Within r²SCAN, GdRu2B2 [Fddd] is found to have a net moment of 1.40 μB per atom.
A sheet of copper metagermanate [C2/m, No. 12] (2 layers) was studied in r2SCAN+D3(BJ) (remark: not the ground state), where its net moment equals 0.20 μB per atom.
inverse Heusler Mn2FeAl [F-43m] was studied in HISS, where its net moment equals 2.47 μB per atom.
Within HSE, a (110) film of MnCo$_{2}$Al (about 10 Å thick, with Si for the outermost Al) is found to have a net moment of 1.46 μB per atom.
gamma-nickel was studied in MS0, where its net moment equals 0.80 μB per atom. Measurements on Ni (Fm-3m) find a saturation moment per atom of 0.616 μB (fcc, ground state, T = 0).
PtPd$_{2}$Ni$_{4}$ [R3m, No. 160] was studied in GGA-PBEsol, where its net moment equals 0.54 μB per atom.
Within r²SCAN, the (010) surface of La$_{3}$FeAu [C2/m, No. 12] (7.7 Å film) is found to have a net moment of 0.10 μB per atom.
Within GGA-PBEsol, the (110) surface of Mn4Co3Ni [P4/mmm] (10.0 Å film) is found to have a net moment of 2.02 μB per atom.
Within r²SCAN, the (001) surface of cubic V$_{4}$GaSe$_{8}$ (5.0 Å film) (remark: doubtful) is found to have a net moment of 0.53 μB per atom.
Within HSE, LiFePb$_{2}$O$_{6}$ [R3, No. 146] (remark: doubtful: the run may have ended in a false, metastable or unconverged electronic or spin state) is found to have a net moment of 0.10 μB per atom.
La$_{2}$CrNiO$_{6}$ [R$\bar{3}$, No. 148] was studied in GGA-PBEsol, where its net moment equals 0.40 μB per atom.
In2MnNiO6 [P21/c] was studied in HSE, where its net moment equals 0.50 μB per atom.
HfZrVSe$_{6}$ [R3, No. 146] was studied in HISS, where its net moment equals 0.17 μB per atom.
Within HSE12, the (100) surface of GdCuGa$_{3}$ [I4mm, No. 107] (6.1 Å film) is found to have a net moment of 1.45 μB per atom.
Mn$_{4}$Fe$_{8}$CoNi [C2, No. 5] was studied in r²SCAN, where its net moment equals 2.82 μB per atom.
Within LDA, the (110) surface of FeNiCu$_{2}$ [P4mm, No. 99] (7.1 Å film) is found to have a net moment of 0.79 μB per atom.
A (11-20) film of Rb$_{2}$K$_{2}$BeAs$_{2}$ (about 8 Å thick (on the ordered crystal's own axes), with Fe for the outermost Be) was studied in SOGGA, where its net moment equals 0.38 μB per atom.
CeRh$_{2}$Ge$_{2}$ [I4/mmm, No. 139] was studied in r²SCAN (remark: doubtful), where its net moment equals 0.14 μB per atom.
Within r2SCAN+D3(BJ), NpSeO$_{5}$ [P2$_{1}$/m, No. 11] is found to have a net moment of 0.14 μB per atom.
The (110) surface of CrRh$_{4}$ [I4/m, No. 87] (12.6 Å film) was studied in GGA-PBEsol, where its net moment equals 0.24 μB per atom.
Within GAM, CoNi$_{2}$ [C2/c, No. 15] is found to have a net moment of 1.06 μB per atom.
Within GGA-PBEsol, the (101) surface of Fe$_{4}$Rh$_{5}$Cu [P4/mmm, No. 123] (8.8 Å film) is found to have a net moment of 1.77 μB per atom.
The (110) surface of Nb$_{4}$Mn$_{5}$Al [P4/mmm, No. 123] (8.6 Å film) was studied in r²SCAN, where its net moment equals 0.65 μB per atom.
The (11-20) surface of CoCu2Al3 [P3m1] (4.1 Å film) was studied in HSE (remark: doubtful), where its net moment equals 0.29 μB per atom.